Relaxed structures from a DFT study of Cd on Zn's site at the Zn core of the 30° Shockley partial in ZnTe (F-43m)

They can include metastable forms and reference structures, such as a clean host or a free molecule. Learned potentials proposed many of the starting structures, and made any amorphous part.

The defect in the dipole's cell (CdTe288Zn287, charge -1, net moment 1 μB), relaxed in r2SCAN:
576
Lattice="23.1802 -21.2111 1.0321 21.8721 21.2111 -1.1864 0 0 17.2967" pbc="T T T"
Te 11.875 10.105 -0.564
Zn 29.39 11.073 -0.529
Te 29.389 13.696 -0.492
Te 16.928 6.579 -0.389
Te 24.456 6.614 -0.352
Zn 19.423 7.466 -0.351
Zn 26.934 7.52 -0.418
Te 19.41 10.119 -0.38
Te 26.908 10.156 -0.434
Zn 14.384 10.979 -0.45
Zn 21.907 11.012 -0.377
Te 14.413 13.644 -0.439
Te 21.92 13.66 -0.351
Zn 16.923 14.525 -0.36
Zn 24.419 14.562 -0.384
Zn 24.522 3.97 -0.269
Te 24.458 17.205 -0.309
Zn 19.501 18.084 -0.258
Te 27.187 -0.464 -0.068
Zn 22.229 0.432 -0.074
Zn 29.636 0.435 -0.087
Zn 14.734 0.338 0
Zn 19.898 -3.101 0.107
Zn 27.42 -3.109 0.145
Te 17.425 -3.987 0.171
Te 32.599 -3.896 0.268
Te 15.008 -7.516 0.353
Zn 32.568 -6.584 0.368
Zn 12.473 -3.083 0.354
Zn 10.015 -6.63 0.589
Te 10 -4.025 0.642
Cd 33.143 0.699 0.59
Zn 35.174 -3.163 0.656
Te 40.165 -4.029 0.756
Zn 5.089 -3.091 0.811
Te 42.839 -0.469 0.912
Te 5.181 -0.444 0.931
Te 35.594 -0.549 0.999
Zn 40.377 0.439 0.97
Zn 2.736 0.455 1.032
Te 40.549 3.087 1.183
Zn 5.515 3.969 1.279
Zn 35.668 4.093 1.322
Te 35.684 6.711 1.402
Zn 8.106 7.461 1.485
Te 10.687 2.969 1.567
Te 33.178 3.333 1.581
Zn 30.65 7.599 1.612
Te 30.645 10.217 1.623
Zn 13.17 3.893 1.72
Te 13.151 6.567 1.674
Te 28.195 6.64 1.738
Te 15.649 10.109 1.724
Zn 25.655 11.037 1.736
Zn 28.153 14.583 1.686
Zn 28.248 4 1.788
Te 20.7 6.601 1.82
Zn 15.651 7.446 1.759
Zn 23.188 7.491 1.806
Te 23.164 10.137 1.783
Zn 18.15 10.993 1.779
Te 18.173 13.648 1.802
Te 25.659 13.676 1.767
Zn 20.677 14.542 1.818
Te 18.285 3.066 1.879
Te 25.789 3.084 1.899
Zn 20.766 3.952 1.901
Te 20.729 17.191 1.894
Zn 23.236 18.101 1.868
Zn 11.169 0.296 1.982
Te 23.491 -0.458 2.107
Te 30.981 -0.432 2.072
Zn 18.498 0.424 2.098
Zn 25.953 0.443 2.08
Te 16.05 -0.476 2.169
Te 26.152 -18.107 2.286
Zn 21.179 -17.22 2.314
Te 21.171 -3.984 2.278
Te 28.726 -3.982 2.327
Zn 16.167 -3.111 2.338
Zn 23.654 -3.103 2.264
Zn 31.218 -3.065 2.349
Te 21.25 -14.573 2.392
Te 28.753 -14.581 2.406
Zn 23.756 -13.688 2.375
Te 23.774 -11.037 2.398
Zn 26.279 -10.163 2.417
Zn 18.783 -10.143 2.434
Te 18.751 -7.506 2.412
Te 26.267 -7.508 2.38
Zn 21.238 -6.626 2.364
Zn 28.772 -6.641 2.43
Zn 16.307 -13.648 2.476
Te 31.3 -11.074 2.507
Te 16.291 -11.021 2.513
Zn 13.755 -6.648 2.531
Te 13.715 -4.033 2.484
Zn 33.806 -10.194 2.61
Te 33.82 -7.513 2.556
Zn 11.279 -10.143 2.68
Te 11.266 -7.526 2.724
Zn 36.346 -6.698 2.759
Te 36.406 -4.037 2.843
Zn 8.806 -3.102 2.848
Te 6.303 -3.999 2.948
Zn 38.931 -3.138 2.927
Te 8.859 -0.478 3.085
Te 39.138 -0.477 3.134
Zn 44.08 0.447 3.088
Zn 6.438 0.477 3.087
Te 1.485 -0.455 3.181
Zn 36.702 0.496 3.188
Te 6.775 3.106 3.446
Zn 39.345 4.003 3.361
Te 36.845 3.124 3.466
Zn 9.365 3.915 3.64
Zn 34.425 7.572 3.583
Zn 31.895 4.124 3.748
Te 9.351 6.585 3.672
Te 31.919 6.737 3.754
Zn 11.871 7.434 3.817
Te 11.879 10.116 3.763
Zn 29.388 11.077 3.799
Te 29.388 13.699 3.836
Te 14.507 3.044 3.938
Te 16.932 6.588 3.94
Zn 26.933 7.518 3.902
Te 19.411 10.123 3.945
Te 26.908 10.156 3.89
Zn 14.388 10.978 3.882
Zn 21.908 11.014 3.947
Te 14.419 13.642 3.897
Zn 24.42 14.563 3.94
Te 29.492 3.121 3.974
Zn 16.994 3.933 4.022
Zn 24.522 3.973 4.048
Te 24.454 6.615 3.971
Zn 19.427 7.471 3.975
Te 21.921 13.661 3.973
Zn 16.928 14.524 3.967
Te 24.459 17.206 4.013
Te 22.05 3.075 4.078
Zn 19.505 18.083 4.07
Zn 29.683 0.493 4.178
Te 12.354 -0.502 4.31
Te 19.772 -0.461 4.272
Te 27.239 -0.454 4.255
Zn 14.787 0.418 4.319
Zn 22.232 0.434 4.252
Te 24.939 -3.979 4.442
Zn 19.905 -3.103 4.433
Te 22.403 -18.114 4.468
Zn 24.922 -17.22 4.456
Te 24.997 -14.567 4.534
Te 22.502 -7.506 4.53
Zn 24.998 -6.63 4.531
Te 17.435 -3.996 4.5
Zn 27.434 -3.103 4.459
Te 17.521 -14.567 4.626
Zn 20.018 -13.68 4.563
Zn 27.517 -13.699 4.571
Te 20.026 -11.035 4.591
Te 27.539 -11.037 4.586
Zn 22.523 -10.154 4.559
Te 30.059 -7.504 4.609
Zn 17.491 -6.63 4.578
Te 32.574 -3.911 4.578
Zn 12.455 -3.111 4.636
Zn 15.036 -10.152 4.689
Zn 30.057 -10.181 4.663
Te 15.012 -7.528 4.683
Zn 32.564 -6.599 4.691
Te 12.537 -11.017 4.822
Zn 10.02 -6.646 4.909
Te 10.001 -4.035 4.981
Zn 35.113 -3.149 4.981
Te 40.169 -4.029 5.083
Zn 5.09 -3.093 5.129
Te 42.837 -0.47 5.244
Te 5.188 -0.446 5.24
Te 35.375 -0.464 5.301
Zn 40.381 0.443 5.307
Zn 10.045 0.297 5.407
Zn 2.741 0.456 5.351
Te 40.55 3.09 5.511
Zn 5.531 3.965 5.62
Zn 35.689 4.085 5.656
Te 35.673 6.7 5.729
Zn 33.166 0.726 5.809
Te 10.585 2.961 5.809
Zn 8.115 7.444 5.844
Te 33.177 3.284 5.906
Zn 30.656 7.586 5.929
Te 30.649 10.206 5.944
Te 13.126 6.515 6
Zn 28.144 14.578 6.014
Zn 13.134 3.811 6.054
Zn 28.233 4.011 6.126
Te 20.702 6.601 6.144
Te 28.193 6.646 6.064
Zn 15.626 7.421 6.087
Zn 23.189 7.491 6.131
Te 15.641 10.091 6.053
Te 23.163 10.135 6.107
Zn 18.143 10.984 6.105
Zn 25.653 11.032 6.06
Te 18.172 13.642 6.129
Te 25.654 13.669 6.09
Zn 20.677 14.539 6.143
Te 18.292 3.065 6.207
Te 25.783 3.083 6.222
Zn 20.771 3.953 6.226
Te 20.732 17.189 6.22
Zn 23.241 18.101 6.193
Te 23.503 -0.457 6.428
Te 30.964 -0.443 6.399
Zn 18.5 0.422 6.414
Zn 25.968 0.443 6.394
Te 16.053 -0.471 6.484
Te 26.162 -18.107 6.611
Zn 21.181 -17.216 6.64
Te 21.175 -3.983 6.605
Zn 16.154 -3.11 6.648
Zn 23.659 -3.102 6.588
Te 21.25 -14.57 6.717
Te 28.758 -14.584 6.738
Zn 23.756 -13.684 6.698
Te 23.775 -11.033 6.721
Zn 26.281 -10.158 6.74
Te 18.751 -7.508 6.739
Te 26.271 -7.501 6.703
Zn 21.239 -6.627 6.689
Te 28.736 -3.969 6.653
Zn 31.248 -3.113 6.695
Zn 16.303 -13.658 6.803
Te 31.303 -11.083 6.843
Te 16.288 -11.029 6.84
Zn 18.781 -10.146 6.759
Zn 13.752 -6.634 6.845
Zn 28.777 -6.635 6.751
Te 13.7 -4.018 6.8
Zn 33.805 -10.191 6.937
Te 33.819 -7.509 6.881
Zn 11.28 -10.143 7.003
Te 11.266 -7.525 7.052
Zn 36.34 -6.675 7.077
Te 36.389 -4.004 7.152
Zn 8.767 -3.065 7.152
Zn 38.926 -3.135 7.244
Te 6.286 -4.01 7.272
Te 39.091 -0.472 7.443
Zn 6.481 0.39 7.407
Zn 44.084 0.446 7.415
Te 1.492 -0.455 7.505
Te 8.873 -0.512 7.544
Zn 36.654 0.492 7.49
Zn 39.346 4.003 7.689
Te 6.762 3.054 7.782
Te 36.841 3.118 7.801
Zn 34.426 7.57 7.915
Zn 9.353 3.784 7.986
Te 9.361 6.506 8.014
Zn 31.891 4.116 8.092
Te 31.921 6.725 8.075
Zn 11.861 7.423 8.135
Te 11.875 10.108 8.084
Zn 29.39 11.07 8.12
Zn 26.93 7.522 8.23
Te 26.907 10.157 8.215
Zn 14.382 10.984 8.2
Te 14.41 13.654 8.214
Te 29.389 13.693 8.157
Te 14.491 3.005 8.266
Te 29.487 3.118 8.3
Zn 16.968 3.918 8.338
Te 16.929 6.577 8.26
Te 24.453 6.615 8.295
Zn 19.423 7.464 8.297
Te 19.411 10.117 8.268
Zn 21.907 11.011 8.271
Te 21.922 13.658 8.297
Zn 16.923 14.528 8.288
Zn 24.42 14.561 8.264
Te 24.462 17.203 8.339
Te 22.048 3.074 8.403
Zn 24.518 3.973 8.375
Zn 19.499 18.086 8.389
Te 12.337 -0.556 8.506
Zn 29.675 0.496 8.539
Te 19.765 -0.46 8.595
Te 27.237 -0.457 8.578
Zn 14.733 0.338 8.648
Zn 22.227 0.432 8.569
Te 22.404 -18.114 8.792
Zn 24.923 -17.219 8.776
Te 17.425 -3.989 8.819
Te 24.941 -3.98 8.766
Zn 19.898 -3.102 8.755
Zn 27.436 -3.108 8.792
Te 24.994 -14.566 8.857
Zn 20.017 -13.681 8.888
Zn 27.512 -13.693 8.892
Te 20.025 -11.037 8.915
Te 27.537 -11.032 8.908
Zn 22.523 -10.155 8.884
Te 22.503 -7.507 8.855
Te 30.057 -7.495 8.934
Zn 17.486 -6.625 8.902
Zn 25 -6.632 8.856
Te 32.58 -3.915 8.921
Te 17.517 -14.569 8.953
Zn 30.052 -10.168 8.982
Zn 15.034 -10.148 9.011
Te 15.006 -7.522 9.002
Zn 32.566 -6.606 9.02
Zn 12.472 -3.084 9.002
Te 12.536 -11.02 9.146
Zn 10.015 -6.632 9.238
Te 9.999 -4.027 9.291
Zn 35.12 -3.138 9.315
Te 40.161 -4.024 9.402
Zn 5.091 -3.09 9.459
Te 35.362 -0.456 9.637
Te 42.812 -0.466 9.559
Te 5.185 -0.443 9.579
Zn 40.346 0.443 9.625
Zn 2.742 0.456 9.678
Te 40.544 3.089 9.838
Zn 5.518 3.97 9.927
Zn 35.685 4.083 9.997
Te 35.67 6.698 10.059
Zn 8.107 7.462 10.133
Zn 33.162 0.725 10.21
Te 10.688 2.969 10.215
Te 33.173 3.284 10.244
Te 13.151 6.567 10.323
Zn 30.657 7.579 10.256
Te 30.648 10.2 10.265
Zn 28.152 14.585 10.332
Zn 13.17 3.893 10.369
Te 28.192 6.645 10.387
Zn 15.652 7.446 10.407
Te 15.65 10.109 10.37
Te 23.164 10.136 10.432
Zn 18.151 10.992 10.426
Zn 25.654 11.036 10.386
Te 18.175 13.648 10.447
Te 25.659 13.676 10.415
Te 18.285 3.064 10.527
Te 25.78 3.082 10.545
Zn 20.766 3.951 10.55
Zn 28.229 4.012 10.462
Te 20.699 6.6 10.468
Zn 23.187 7.491 10.456
Zn 20.679 14.541 10.464
Te 20.732 17.191 10.537
Zn 23.238 18.101 10.513
Zn 11.17 0.296 10.63
Te 23.493 -0.46 10.745
Te 30.952 -0.449 10.731
Zn 18.496 0.422 10.744
Zn 25.954 0.442 10.715
Te 16.049 -0.478 10.816
Te 26.155 -18.106 10.934
Te 21.172 -3.985 10.925
Zn 23.655 -3.104 10.911
Zn 21.178 -17.218 10.964
Te 21.247 -14.571 11.041
Zn 23.755 -13.687 11.024
Te 23.774 -11.035 11.046
Te 26.27 -7.503 11.03
Zn 21.237 -6.628 11.012
Te 28.733 -3.973 10.985
Zn 16.165 -3.113 10.985
Zn 31.245 -3.12 11.039
Te 28.754 -14.58 11.054
Zn 16.3 -13.657 11.13
Zn 26.281 -10.16 11.066
Zn 18.779 -10.147 11.082
Te 18.749 -7.509 11.06
Zn 28.777 -6.639 11.084
Te 13.714 -4.036 11.132
Te 31.301 -11.072 11.156
Te 16.285 -11.028 11.162
Te 33.821 -7.511 11.209
Zn 13.754 -6.652 11.179
Zn 11.279 -10.151 11.329
Zn 33.808 -10.194 11.261
Te 11.265 -7.532 11.371
Zn 36.339 -6.666 11.403
Te 36.385 -3.995 11.486
Zn 8.806 -3.103 11.496
Te 6.303 -3.998 11.596
Zn 38.922 -3.13 11.569
Te 8.86 -0.479 11.733
Zn 44.085 0.449 11.721
Zn 6.44 0.478 11.735
Te 1.488 -0.455 11.822
Te 39.074 -0.468 11.771
Zn 36.625 0.49 11.867
Zn 39.334 4.003 12.015
Te 6.776 3.106 12.094
Te 36.832 3.121 12.141
Zn 34.421 7.567 12.25
Zn 9.366 3.915 12.289
Te 9.352 6.586 12.32
Zn 31.891 4.109 12.443
Te 31.917 6.723 12.402
Te 11.88 10.117 12.412
Zn 29.387 11.077 12.437
Zn 11.872 7.434 12.466
Te 26.908 10.155 12.538
Zn 14.388 10.983 12.523
Te 14.419 13.647 12.529
Te 29.387 13.699 12.479
Te 14.507 3.044 12.587
Te 29.48 3.12 12.626
Te 16.933 6.587 12.587
Te 24.453 6.614 12.619
Zn 19.427 7.47 12.624
Zn 26.931 7.518 12.558
Te 19.411 10.123 12.593
Zn 21.908 11.014 12.597
Te 21.921 13.662 12.621
Zn 16.929 14.526 12.609
Zn 24.419 14.564 12.588
Te 22.05 3.074 12.727
Zn 16.994 3.932 12.671
Zn 24.521 3.971 12.704
Te 24.458 17.206 12.66
Zn 19.506 18.084 12.709
Te 19.77 -0.462 12.917
Te 27.21 -0.459 12.896
Zn 22.23 0.432 12.893
Zn 29.646 0.499 12.852
Te 12.355 -0.503 12.959
Zn 14.788 0.417 12.967
Te 22.405 -18.113 13.114
Zn 24.923 -17.218 13.103
Te 17.434 -3.997 13.147
Te 24.933 -3.983 13.09
Zn 19.903 -3.104 13.079
Zn 27.427 -3.108 13.12
Te 24.998 -14.566 13.181
Zn 20.013 -13.682 13.212
Zn 27.518 -13.699 13.218
Te 20.022 -11.037 13.239
Te 27.539 -11.037 13.234
Zn 22.52 -10.156 13.208
Te 22.499 -7.508 13.178
Zn 17.49 -6.632 13.226
Zn 24.995 -6.634 13.181
Te 17.514 -14.568 13.279
Zn 15.033 -10.156 13.34
Zn 30.057 -10.18 13.311
Te 15.01 -7.531 13.331
Te 30.06 -7.504 13.262
Zn 32.566 -6.598 13.346
Te 32.587 -3.91 13.252
Zn 12.455 -3.111 13.284
Te 12.535 -11.022 13.473
Zn 10.019 -6.647 13.556
Te 10.002 -4.035 13.628
Te 40.171 -4.029 13.717
Zn 35.127 -3.081 13.651
Zn 5.09 -3.092 13.777
Te 42.845 -0.47 13.87
Te 5.188 -0.445 13.887
Zn 40.391 0.446 13.917
Te 35.298 -0.422 13.993
Zn 2.741 0.456 13.995
Zn 10.045 0.297 14.055
Te 40.549 3.091 14.155
Zn 5.531 3.965 14.268
Zn 35.648 4.073 14.343
Te 35.67 6.694 14.389
Te 10.585 2.961 14.457
Zn 8.115 7.444 14.492
Te 33.152 3.278 14.582
Te 13.126 6.515 14.648
Zn 30.645 7.603 14.567
Te 30.644 10.22 14.583
Zn 13.134 3.811 14.702
Te 28.193 6.639 14.712
Zn 15.627 7.422 14.734
Te 15.64 10.093 14.696
Zn 25.653 11.033 14.709
Te 25.653 13.67 14.739
Zn 28.143 14.577 14.66
Zn 28.246 3.999 14.81
Te 20.703 6.6 14.793
Zn 23.19 7.49 14.781
Te 23.163 10.134 14.756
Zn 18.143 10.986 14.752
Te 18.171 13.644 14.774
Zn 20.675 14.54 14.79
Zn 23.238 18.101 14.84
Te 18.293 3.065 14.856
Te 25.785 3.083 14.873
Zn 20.773 3.952 14.876
Te 20.73 17.191 14.865
Te 30.877 -0.458 15.026
Zn 25.948 0.443 15.044
Te 16.055 -0.47 15.132
Te 23.487 -0.46 15.072
Zn 18.503 0.422 15.062
Zn 33.198 0.725 15.127
Zn 23.652 -3.104 15.237
Te 26.162 -18.107 15.257
Zn 21.178 -17.217 15.285
Zn 23.755 -13.687 15.346
Zn 21.236 -6.629 15.337
Te 21.17 -3.986 15.252
Te 28.722 -3.981 15.308
Zn 16.155 -3.109 15.296
Te 21.249 -14.571 15.363
Te 28.758 -14.584 15.386
Te 23.773 -11.036 15.369
Zn 26.278 -10.162 15.388
Zn 18.779 -10.148 15.408
Te 18.749 -7.51 15.388
Te 26.265 -7.508 15.352
Zn 28.77 -6.641 15.404
Te 13.7 -4.016 15.448
Zn 31.227 -3.099 15.353
Zn 16.295 -13.66 15.458
Te 31.303 -11.083 15.491
Te 16.287 -11.031 15.49
Te 33.822 -7.51 15.532
Zn 13.752 -6.632 15.493
Zn 33.805 -10.19 15.587
Zn 11.278 -10.139 15.652
Te 11.266 -7.521 15.699
Zn 36.347 -6.682 15.716
Te 36.413 -4.023 15.781
Zn 8.766 -3.066 15.8
Te 6.285 -4.011 15.92
Zn 38.942 -3.136 15.887
Te 1.493 -0.454 16.148
Te 39.177 -0.484 16.063
Zn 6.478 0.389 16.056
Zn 36.73 0.416 16.118
Zn 44.084 0.446 16.052
Te 8.871 -0.512 16.192
Zn 39.325 3.992 16.335
Te 6.761 3.053 16.431
Te 36.842 3.077 16.449
Zn 9.351 3.783 16.634
Zn 34.42 7.584 16.566
Te 9.36 6.504 16.662
Te 31.904 6.788 16.719
Zn 31.917 4.192 16.757
Zn 11.86 7.422 16.784
Te 14.491 3.005 16.914
Te 29.52 3.097 16.952
Zn 16.968 3.919 16.986
Te 22.05 3.074 17.053
Te 12.337 -0.554 17.154
Te 19.765 -0.459 17.246
Te 22.404 -18.115 17.436
Zn 24.922 -17.22 17.423
Te 24.927 -3.988 17.414
Te 24.995 -14.567 17.504
Zn 20.015 -13.686 17.535
Zn 27.512 -13.694 17.54
Zn 22.52 -10.159 17.532
Te 22.498 -7.512 17.503
Zn 24.993 -6.638 17.505
Te 17.518 -14.576 17.6
Te 20.023 -11.041 17.563
Te 27.538 -11.033 17.557
Zn 30.054 -10.165 17.63
Te 30.061 -7.494 17.582
Zn 17.488 -6.622 17.55
Zn 15.036 -10.141 17.66
Te 12.539 -11.006 17.795
